{"formula": "Ru₇SSi₈", "sg": "P1, no. 1", "case": "middle pair", "xc": "r2SCAN+D3(BJ)-ATM", "calculated HOMO-LUMO gap [eV]": 0.000}
{"formula": "SrCaSi", "sg": "P31m, no. 157", "xc": "GAM", "calculated HOMO-LUMO gap [eV]": 0.077}
{"formula": "SnPt3S4Se4", "sg": "P3m1", "xc": "r2SCAN+rVV10", "calculated HOMO-LUMO gap [eV]": 0.111}
{"formula": "Cd₄Zn₃Se₂Te₅", "sg": "R3m, no. 160", "case": "neutral cadmium vacancy (next to 1 Se and 3 Te), 42-atom cell", "xc": "r2SCAN+rVV10", "calculated HOMO-LUMO gap [eV]": 0.000}
{"formula": "ReOCl4", "sg": "I4", "case": "N substituting for O, 1 in 5", "xc": "HISS", "calculated HOMO-LUMO gap [eV]": 1.661, "net spin magnetisation per cell [Bohr magnetons]": 4, "maximum atom-resolved spin moment [Bohr magnetons]": 0.458}
{"formula": "MoSn2O6", "sg": "P42/mnm", "case": "F substituting for O (site 1 of 2), 1 in 24", "xc": "r2SCAN", "calculated HOMO-LUMO gap [eV]": 0.061}
{"formula": "stannite Cu2ZnGeSe4", "sg": "I-42m", "xc": "r2SCAN+D3(BJ)", "calculated HOMO-LUMO gap [eV]": 0.151}
{"formula": "Sn4GeS4Se", "sg": "Cm", "case": "Sb substituting for Sn (site 1 of 4), 1 in 12", "xc": "optB88-vdW", "calculated HOMO-LUMO gap [eV]": 0.000}
{"formula": "Sb2SeTe2", "sg": "P-1", "case": "I substituting for Se (6-fold site), 1 in 6", "xc": "HSE06+D3(BJ)", "calculated HOMO-LUMO gap [eV]": 0.000}
{"formula": "magnesium ditantalate", "sg": "P4₂/mnm, no. 136", "case": "gold replacing tantalum, 1 in 8", "xc": "RS-DDH", "calculated HOMO-LUMO gap [eV]": 2.651}
{"formula": "Ga₅AlAs₄Sb₂", "sg": "P3m1, no. 156", "case": "indium replacing gallium (site 1 of 5), 1 in 20", "xc": "AM05", "calculated HOMO-LUMO gap [eV]": 0.000}
{"formula": "Ga₄PAs₂Sb", "sg": "Amm2, no. 38", "case": "neutral arsenic vacancy, 32-atom cell", "xc": "AM05", "calculated HOMO-LUMO gap [eV]": 0.000}
{"formula": "SnPtSe₄", "sg": "P3̄m1, no. 164", "case": "aluminum replacing platinum, 25% Al", "xc": "r2SCAN+D3(BJ)", "calculated HOMO-LUMO gap [eV]": 0.000}
{"formula": "In₂HfSe₃", "sg": "P2₁/m, no. 11", "case": "zinc replacing indium (6-fold site), 1 in 8", "xc": "HSE06", "calculated HOMO-LUMO gap [eV]": 0.000}
{"formula": "1T-titanium(IV) sulfide", "sg": "P3̄m1, no. 164", "case": "bismuth replacing sulfur, 1 in 18", "xc": "HSE06+D3(BJ)", "calculated HOMO-LUMO gap [eV]": 0.000}
{"formula": "Ba2CaS3", "sg": "P-3m1", "case": "P substituting for S (next to 3 Ba and 3 Ca), 1 in 12", "xc": "B3LYP", "calculated HOMO-LUMO gap [eV]": 1.554, "net spin magnetisation per cell [Bohr magnetons]": 1, "maximum atom-resolved spin moment [Bohr magnetons]": 0.323}